Computed values

crystal; space group; method; shear modulus (VRH average) [GPa]; E_Hill [GPa]; highest Γ-point phonon frequency of the simulation cell [cm^-1]; formation energy referenced to the Cc phases of Cu2GeS3 and Ag2GeS3 [meV atom⁻¹]; Hill-averaged Poisson ratio; v_L (polycrystal) [km/s]
AgCuGeS3; P1, #1; PET-OMAD-S (machine-learned potential); 22.25; 60.41; 392.3; 8.187; 0.357; 4.567